formula & system & functional & new Si-Si bond length in the product [angstrom] & H–Si distance for the bond formed in the reaction, in the product [angstrom] \\
\hline
Si(001)-(2×1):H surface with SB steps of the rebonded type, bare only at the reaction site & reaction SiH3Cl(g) → SiH2Cl* + H* (dissociative adsorption) at two neighbouring rebonded atoms at a step's foot (bare Si and bare Si), slab model with a 4.73 nm² lateral cell & r2SCAN+rVV10 & 2.33 & 1.49 \\